Calculated properties

scalar-relativistic Hartree-Fock predicts that a neutral Be atom interacting with a neutral Sr atom in vacuum (for the lowest-energy unrestricted determinant found) (remark: unlike r2SCAN's) has an excess of α over β electrons at an interatomic distance of 0.35 Å of 4.